We ran SevenNet-0 (machine-learned potential) on a sheet of GeSb2Se2Te2 (remark: doubtful: it includes the strain energy of another functional's geometry) and found that its formation energy is -0.18 eV/atom.

When HfWO$_5$ (Pmn2$_1$, #31) is calculated with r²SCAN, the lattice constant a is 3.836 Å, the lattice constant b is 3.925 Å, the lattice constant c is 13.21 Å, the density is 7.388 g/cm³, the mean distance to the nearest neighbour is 1.889 Å and the shortest distance from W to its first shell of neighbours is 1.765 Å.

We ran AM05 on NbMo (Pm-3m) (remark: without LO-TO splitting) and found that its highest zone-center phonon frequency is 262 cm-1.

We ran GGA-PBE on Lu$_3$Fe$_2$Si$_3$ (Cmcm, #63) and found that its volume is 17.2 Å³/atom.